1. HfSiC2 (P-4m2, #115), -2% equibiaxial strain in (001): GGA-PBEsol atomic volume 12.7 Å³ per atom
2. ceria (CeO2) (Fm-3m, #225): r²SCAN (remark: doubtful) electron band mass 3.27 m0
3. In2AlN3 (P-3m1), -2.4% uniaxial strain along [0001]: PET-MAD-S 1.6 (machine-learned potential) atomic volume 11.0 Å³ per atom
4. NaCl-type BaO, P = 1.5 GPa: GW (G₀W₀@PBEsol) calculated smallest valence-to-conduction band gap at the same k-point 3.147 eV; vs expt.: BaO (NaCl type, Fm-3m) at ambient pressure: smallest direct gap 3.98 eV (single crystal, 2 K, direct gap at X point)